Calculated properties

Within r2SCAN, YbRuB4 in Pbam is found to have a magnitude of the Yb spin magnetic moment with spin-orbit coupling of 0.27 Bohr magnetons.